Calculated properties

Crystal; Symmetry; Case; experiment; Method; Result
NbIr₃; Pm3̄m; -; density 18.8 g/cm³ (L12), a = 3.89 Å (L1_2); DFT-PBEsol; "ρ 19.01 g/cm³; average nearest-neighbor distance ⟨dNN⟩ 2.745 Å; a-axis length 3.881 Å; ⟨dNN⟩ (Nb site, 12-fold coordination) 2.745 Å"
ScNbZr₂H₆; Amm2; at p = 1.5 GPa; -; rVV10; "ρ 5.265 g/cm³; average nearest-neighbor distance ⟨dNN⟩ 1.981 Å; average distance from the H site to its first coordination shell 2.203 Å"